DFT results

According to ωB97M-V//ωB97X-D3(BJ), gaseous WOCl4(NCMe) (name: (acetonitrile)tetrachlorooxotungsten) has a W 5d character of the excess-electron orbital in the fragmented anion of 68 %, a Cl 3p character of the excess-electron orbital in the fragmented anion of 28 % and a root-mean-square radius of the orbital occupied by the excess electron in the dissociated anion of 1.7 Å.